Crystal & Space group & Method & Smallest interatomic separation [Å] \\
\hline
Y4SnTe4 & C2/m & r2SCAN & 3.059 \\